Calculations on an ordered monolayer of the alcohol C12H26O (R-OH → RO* + ½ H2, R = dodecyl) on clean Co(0001) (5.44 molecules/nm², 2 per cell) with optB88-vdW on rev-vdW-DF2 geometries (remark: not checked against measurements; uncertain by about 0.2 μB) yield a change in the ferromagnetic slab's spin moment on coating of 0.0 μB per molecule.